Simulation summary

Within r2SCAN+rVV10, the etch step *GaCl + HCl(g) → *GaCl-Cl + H (on 1 Sb) (HCl splitting its H-Cl bond; once the site has reacted with 1 HCl) on (110) face of GaSb with no preadsorbed species (in-plane cell area of 1.58 nm²) (remark: the saddle covers only a later part of the step) is found to have a Ga-Cl distance at the transition state (a bond that the reaction forms) of 2.50 Å and a chlorine–hydrogen separation in the transition state for the bond that breaks of 1.51 Å. the vapor-phase ligand metathesis of ScHBr2 with BH3 giving ScH2Br and BH2Br was studied in ωB97X-D3(BJ), where its length of the newly formed Sc–H bond in the first product equals 1.80 Å, its Mayer bond order between the newly bonded Sc and H atoms in the first product equals 0.96, its Hirshfeld partial charge on the Sc atom of the first product equals 0.69 e, its B–Br internuclear separation for the new bond in the second-listed product equals 1.89 Å, its BO_Mayer(B–Br) of the new bond in product 2 equals 1.34 and its Hirshfeld charge on B in the second product equals 0.15 e. Ge on Al's site next to La on Al's site in α-Al2O3 (R-3c) (charge -1, atom: Al with 6 O at 1.90 to 1.94 Å, 3.2 Å from the defect) was studied in r2SCAN ΔSCF (remark: such values missed their lab check, which had only other elements), where its change in aluminum 2p binding energy from its perfect-crystal value equals -0.55 eV, its initial-state Al 2p binding-energy shift with respect to the pristine crystal equals -0.52 eV and its core-hole screening component of the aluminum 2p XPS chemical shift vs. the defect-free crystal equals -0.03 eV. perovskite SrTiO3 with 2 Ca for Sr and 2 Hf for Ti in 8 formula units (one quasi-random cell, stress-free, space group P1) was studied in HSE06 on r2SCAN+rVV10 geometries (remark: not checked against measurements), where its theoretical E_gap equals 3.97 eV. The band of the Ge-H stretch of GeH3 bonded to Ir (2 modes per cell) at the reacting site after the step GeH4 → GeH3* + H* on bare Ir(111) (1.0 nm² cell) was studied in rev-vdW-DF2 (remark: such values missed their lab check in r2SCAN+rVV10; the product may have lower forms), where its intensity-weighted centroid of the harmonic frequencies equals 2011 cm⁻¹. gaseous Nb2(OiPr)8(OMe)2 in the saturated vapor over solid Nb2(OiPr)8(OMe)2 (P-1 molecular crystal, 1 f.u. per primitive unit cell, hypothetical packing using the Ta analogue as template) was studied in r2SCAN-D4//rev-vdW-DF2 (remark: the same calculation in rev-vdW-DF2 missed its lab check on differences between like compounds; melting and decomposition are ignored; this method overstates metal-organics' vapor pressures, on average over tenfold; a very soft mode may overstate the entropy and pressure), where its mole fraction at the temperature giving a vapor pressure of 1 Torr equals 0.15. Within HSE06 on r2SCAN geometries, an O atom (bonded to 2 Ga and 1 Zn; 2.89 Å from the defect) at an O vacancy (charge +2; the missing O was bonded to 3 Ga; nearest metals Ga at 2.1 Å, Ga at 2.1 Å, Ga at 2.6 Å, Ga at 2.8 Å and Zn at 2.9 Å) in gallium zinc oxide (amorphous, 2 Ga per 1 Zn) (remark: such values missed their lab check; a learned potential made the glass) is found to have a ¹⁷O NMR quadrupolar coupling parameter C_Q of 6.03 MHz. the AlH2(acac) adsorbate on the aluminum-terminated NiAl (100) surface (acac: acetylacetonate) was studied in detailed balance with unit sticking on RPBE//rev-vdW-DF2 (remark: the same calculation in rev-vdW-DF2 missed its lab check on binding energies; a bond is so stretched that an adsorbate may be little more than its pieces), where its log10 k_des(200 °C) in s⁻¹ equals -1.0, its log10 k_des(300 °C) in s⁻¹ equals 2.7 and its log10 k_des(400 °C) in s⁻¹ equals 5.2. a bilayer of BiTeBr (Br-Bi-Te from the bottom) on BiTeBr (Te-Bi-Br from the bottom) sliding from AbC AbC to AbC BcA stacking (bottom-up stacking notation, uppercase anions) was studied in rev-vdW-DF2 (remark: not checked against measurements; sensitive to the choice of valence shells), where its AbC AbC stacking interlayer binding energy equals 12.39 meV/Å², its sliding barrier starting from the AbC AbC stacking configuration equals 20.36 meV per unit cell, its E_b per area for sliding from AbC AbC stacking order equals 1.284 meV/Å², its barrier to interlayer sliding from the AbC BcA stacking order equals 17.38 meV per unit cell and its peak shear stress τ_max, sliding from the AbC AbC stacking equals 262 MPa. Within LAK on r2SCAN geometries, an O atom (bonded to 2 In and 1 Ga; 2.79 Å from the defect) at interstitial H (charge +1; as a hydroxyl; nearest metals Zn at 2.4 Å, Ga at 2.4 Å, In at 2.4 Å, In at 2.5 Å and Zn at 2.6 Å) in amorphous 5:1:3 indium-gallium-zinc oxide (remark: such values missed their lab check; a learned potential made the glass) is found to have a ¹⁷O NMR quadrupolar coupling parameter C_Q of 4.92 MHz. the elementary step CO2* → CO* + O* on the CO-precovered (11.2 per nm²) Al-terminated RuAl(100) surface (A = 1.07 nm²) was studied in harmonic transition-state theory on optB88-vdW//rev-vdW-DF2 (remark: the same calculation in rev-vdW-DF2 missed its lab check on clean surfaces' barriers; the layer rearranges into a higher form than its reference, and a lower one may exist), where its log10(k_rev/s⁻¹) at 300 °C, per site at unit coverages equals 7.9 and its log10 of the reactive sticking probability at 300 °C, assuming no blocking by the layer equals -10.4. rutile GeO2 (P42/mnm) with Ta on 6.25% of the Ge sites (2.2×10²¹ cm⁻³) (periodic array of neutral dopants, at the undoped r2SCAN lattice, no spin-orbit coupling) was studied in TASK on r2SCAN geometries (remark: not checked against measurements; one dopant per cell can't show mixed charge states), where its number of itinerant carriers in the host bands per dopant equals 0.00. the gas-phase ligand exchange Ir(acac)(cod) + Al(CH3)2Cl → Ir(cod)Cl + Al(acac)(CH3)2 (acac: acetylacetonate, cod: 1,5-cyclooctadiene) was studied in ωB97X-D3(BJ), where its entropy change at 298 K and 1 bar from the separated reactants to the singlet activated complex of step 2 of 2 equals -209.1 J/(mol K) and its zero-point energy contribution to the transition-state enthalpy relative to the separated reactants (singlet pathway, step 2 of 2) equals 5.3 kJ/mol. Within DFT (r2SCAN), B at the C position adjacent to antisite Si on the C sublattice in 4H-SiC (P63mc, no. 186) (polytype 4H, defect charge -1, C position with 4-fold Si coordination at 1.89 Å) (remark: such values missed their lab check; the frozen core may make Si's shifts 10 to 20% too large) is found to have a defect-induced change in the 2p binding energy of one silicon atom 3.5 Å from the center of the defect (initial-state model, relative to the perfect crystal) of -0.92 eV. Be at the Al position in Al3Sc (Pm-3m, no. 221) was studied in optB86b-vdW on r2SCAN geometries (remark: not checked against measurements), where its solution energy of Be relative to bulk Be and bulk Al equals 0.69 eV. the sublimation 1/4 Zn4(C4H10NO)4(Me)4(s) → ZnC5H13NO(g) (C4H10NO has SMILES CCN([O-])CC) (molecular crystal, space group P21/c, 4 formula units per primitive cell) was studied in rev-vdW-DF2 (remark: this method missed its lab check on differences between like compounds; this functional's sublimation energies depend on the pseudopotentials), where its sublimation energy at 0 K without ZPE equals 134.8 kJ/mol and its sublimation enthalpy at 298 K, estimated as the static lattice energy magnitude minus 2RT equals 129.8 kJ/mol. the reaction Ta(CH3O)4(NH3)* → Ta(CH3O)4(NH2)* + H* on N-terminated ε-TaN(10-11) was studied in RPBE//rev-vdW-DF2, where its barrier height from the adsorbed reactant to the transition state equals 0.99 eV. the conversion of surface-bound cyclo[C(CH3)(SiCl2)CHCHCHCH] to surface-bound cyclo[C(CH3)(SiCl)CHCHCHCH] and one chlorine adatom on the scandium/silicon-terminated (010) face of ScSi (cell edges c < a < b) was studied in harmonic transition-state theory on optB88-vdW//rev-vdW-DF2 (remark: the same calculation in rev-vdW-DF2 missed its lab check on barriers; the saddle is mainly another motion than the bond's breaking; further bonds break past the saddle), where its log10(k_f/s⁻¹) at 200 °C equals 11.2, its log10(k_f/s⁻¹) at 300 °C equals 11.5 and its log10(k_f/s⁻¹) at 400 °C equals 11.7. The reaction Si-O + NH3 → Si-NH2 + H-O of one molecule with one Si-O bond in SiO2 in a low-density amorphous state (at a typical Si–O–Si linkage of 127°, breaking bond 1.63 Å, target Si bonded to 4 O, leaving O to 2 Si) was studied in transition-state theory on r2SCAN+rVV10 (remark: not checked against measurements; the glass is a bond-switching model; other bonds change too; no tunnelling or back reaction), where its log₁₀ of the pseudo-first-order rate constant per bond in s⁻¹, in equilibrium with gas at 1 bar and 400 °C equals -9.7 and its log₁₀ of the pseudo-first-order rate constant per bond in s⁻¹, in equilibrium with gas at 1 bar and 900 °C equals -3.3. the clean InP(110) surface with an adsorbed Sb_2 cluster (lowest-lying isomer found, unreacted with the support) was studied in r2SCAN+rVV10 (remark: this method missed its lab check), where its −E_form per atom of the adsorbed cluster, relative to isolated adatoms (positive = stable) equals 0.34 eV, its single-atom removal energy, referenced to an isolated adatom on the surface equals 0.68 eV and its per-atom atomisation energy of the adsorbed cluster into gas-phase atoms, leaving the clean slab equals 2.36 eV. Within optB88-vdW//rev-vdW-DF2, the reaction Ti(CH3CH(CH3)O)4(g) + NH3(g) → TiN(s) + 3 CH3C(CH3)O(g) + CH3CH2CH3(g) + 3/2 H2(g) + H2O(g) (remark: this method missed its lab check, putting depositions too far uphill) is found to have an E_elec(products) − E_elec(reactants) of 2.88 eV, a reaction free energy at 200 °C with each gas at 1 bar of -1.01 eV, a reaction free energy at 300 °C with each gas at 1 bar of -1.70 eV and a reaction free energy at 400 °C with each gas at 1 bar of -2.37 eV. Within ωB97M-V/C-PCM//B3LYP-D4, the aqueous cleavage of the Zr-O bond of Zr(OH)3-OZr(OH)3 (a cluster model of ZrO2) by HF (4 further explicit waters, etchant at 1 mol/L, a path on which the metal first binds the new group) (remark: this method missed its lab check; the change with temperature is unreliable; the metal has fewer neighbors than in many solids, so may react far more easily than its film; the metal may hold too few waters; ωB97M-V's barriers on metals are below measured ones; forms with a further bridge, which can be much lower, were left out) is found to have a log10 of the per-bond transition state theory rate in s⁻¹ at 80 °C in 1 M etchant of 2.7. Within HSE06 on r2SCAN geometries, an O atom (bonded to 2 Ga and 1 Zn; 2.73 Å from the defect) at an O vacancy (charge 0; the missing O was bonded to 2 Ga and 1 Zn; nearest metals Zn at 1.6 Å, Ga at 1.7 Å, Ga at 1.7 Å, Ga at 3.2 Å and Ga at 3.7 Å) in gallium zinc oxide (amorphous, 5 Ga per 1 Zn) (remark: such values missed their lab check; a learned potential made the glass) is found to have a ¹⁷O NMR quadrupolar coupling parameter C_Q of 5.48 MHz. Within r2SCAN with a full core hole, an O atom (of a hydroxyl; neighbours Zn at 1.97 Å (which has 4 O), In at 2.14 Å (5 O), In at 2.55 Å (6 O); H at 0.974 Å; 0.97 Å from the defect) at interstitial H (charge +1; as a hydroxyl; nearest metals Zn at 2.3 Å, Ga at 2.6 Å, In at 2.6 Å, In at 2.7 Å and Ga at 2.9 Å) in amorphous 2:3:1 indium-gallium-zinc oxide (remark: such values missed their lab check; a learned potential made the glass) is found to have a shift in the O K-edge absorption threshold with respect to the same atom without the defect of 2.57 eV and a change in oxygen K-edge X-ray absorption centroid energy from that of the same atom without the defect of 1.12 eV. Within ωB97M-V/SMD//B3LYP-D4 with 12 explicit outer waters and a learned potential's vibrations, the aqueous conversion of [Sr(C2H7O7P2)(H2O)6]⁺ (square antiprismatic, singlet, ligand bound by 2 phosphoryl O, protonated at alcohol O and phosphoryl O ×3) to [Sr(C2H7O7P2)(H2O)5]⁺ (dodecahedral, singlet, ligand bound by 1 alcohol OH and 2 phosphoryl O, protonated at coordinated alcohol O and phosphoryl O ×3) (balanced by liquid water; ligand, in any protonation state: 1-hydroxyethane-1,1-diphosphonate) (remark: not checked against measurements; unsure by about 10 kJ/mol) is found to have a Gibbs energy change under standard-state conditions at 25 °C of 12.0 kJ/mol. Within transition-state theory on r2SCAN+rVV10, a single Fe atom adsorbed at a close-packed step of Mo(110) (remark: this method missed its lab check on barriers; the slab's magnetism may be an artefact) is found to have a terrace site-to-site jump frequency per path at 25 °C of 160000 s⁻¹, a terrace site-to-site jump frequency per path at 100 °C of 4.2e+06 s⁻¹, a terrace site-to-site jump frequency per path at 250 °C of 1.7e+08 s⁻¹ and a terrace site-to-site jump frequency per path at 400 °C of 1.4e+09 s⁻¹. Within DFT (PBEsol), Ar on W's site at the 1/2⟨111⟩ screw dislocation in W (Im-3m) (Burgers vector 1/2⟨111⟩, line along ⟨111⟩, one defect per 8.2 Å of line) is found to have a shortest interatomic distance to Ar in the bulk crystal of 2.74 Å and a net charge on the argon atom from Löwdin population analysis, in the bulk of 0.47 e. Within transition-state theory with Eckart tunneling on PW6B95-D3(BJ)//ωB97X-D3(BJ), the gas-phase protonolysis SiF(CH3)2(N(CH3)2) + HF → SiF2(CH3)(N(CH3)2) + CH4 (remark: the same calculation in ωB97M-V missed its lab check on rates) is found to have a log10 k_HPL at 100 °C (k in cm³/molecule/s) of -30.1, a log10 k_HPL at 200 °C (k in cm³/molecule/s) of -26.6, a log10 k_HPL at 300 °C (k in cm³/molecule/s) of -24.3 and a log10 k_HPL at 400 °C (k in cm³/molecule/s) of -22.7. Within r2SCAN+rVV10, an α-In2Se3-type monolayer of Al2Se3 (uniform polarization reversal at fixed lattice, starting with the fourfold metal below and sixfold above, s is the path length over all atoms) (remark: not checked against measurements) is found to have a vertical position of the middle anion relative to the mean of the two metal heights (positive up) at s = 0.28 Å of 0.35 Å, a vertical position of the middle anion relative to the mean of the two metal heights (positive up) at s = 0.57 Å of 0.34 Å, a vertical position of the middle anion relative to the mean of the two metal heights (positive up) at s = 0.87 Å of 0.30 Å, a vertical position of the middle anion relative to the mean of the two metal heights (positive up) at s = 1.18 Å of 0.25 Å, a vertical position of the middle anion relative to the mean of the two metal heights (positive up) at s = 1.49 Å of 0.20 Å and a vertical position of the middle anion relative to the mean of the two metal heights (positive up) at s = 1.82 Å of 0.13 Å. Within r2SCAN+rVV10, F/Pd(111) with 15.3 F atoms nm⁻² adsorbed on the originally clean surface (cell area 0.79 nm²) (remark: a rebuilt layer, which a real surface needn't reach; its electronic state is in doubt; r2SCAN+rVV10's magnetism here may be an artefact) is found to have a Q_Bader (mean) of added F bound to 2 Pd of -0.58 e and a d(F-Pd), mean for added F bonded to 2 Pd of 2.015 Å. Within RPBE on r2SCAN geometries, an excess Re atom in non-crystalline Ta36Si14N50 (atom relaxed after insertion at the largest voids, unweighted mean over sites) (remark: the same calculation in r2SCAN missed its lab check; a learned potential made the glass; the electronic state varies in some hops; the glass settled further at some sites; an estimate, as the glass settled further at some sites; single hops understate the barrier to diffusion) is found to have an E_sol at the TS of the minimum-barrier hop (vs. bulk Re) of 2.75 eV. Se at the O position in zincite (ZnO) (spin-polarized, total moment 1 μB at charge state +1 and 0 μB at charge state 0) was studied in HISS (remark: such values missed their lab check), where its E_em for electron capture at q = +1 (vertical, if radiative) equals 2.00 eV, its vertical photoionisation energy for electron release from charge state 0 equals 3.43 eV and its vertical absorption energy for exciting a valence band electron to the defect at charge +1 equals 1.46 eV.